## cubic Co3Au (No. 221)
GGA-PBE results
energy of mixing from Au and Co in the Fm-3m structure: 151.9 meV/atom
Poisson's ratio (Hill average): 0.286
longitudinal speed of sound in a polycrystal: 5.034 km/s
transverse speed of sound in a polycrystal: 2.755 km/s
elastic Debye temperature: 391.6 K